First-principles data

[DFT (PBE)] GeSb2Te4 in R-3m, Si substituting for Sb, 1 in 8 (remark: doubtful: it includes the strain energy of another functional's geometry): ΔE_sub = 0.50 eV
[SevenNet-0+D3(BJ) (machine-learned potential)] ordered Mg0.5Zn0.5O in P3m1, trigonal: mean atomic volume = 12.0 Å³/atom